Computed values

r2SCAN+rVV10 gives monoclinic Na<sub>3</sub>Ca<sub>2</sub>PaSe<sub>6</sub> in #12 an energy above hull of 0.0 meV/atom, a cohesive energy of 4.39 eV/atom, a density of 4.61 g/cm³ and a formation energy with spin-orbit coupling of -1.820 eV/atom.